Simulation summary

At the DFT-LDA level, wurtzite MgTe in P6_3mc ([11-20] axis strained uniaxially by -3%) shows an ε(0) of 7.8. In experiments on unstrained MgTe (β, wurtzite, P63mc), the static permittivity is 6.1.